compound & space group & method & basal-plane ρλ [10⁻¹⁶ Ω m²] & ρ0λ along c [10⁻¹⁶ Ω m²] \\
\hline
Nb-V-Rh compound Nb2VRh & P4/mmm & r²SCAN & 9.526 & 16.33 \\
V2IrC & R3m & r²SCAN & 13.41 & 23.59 \\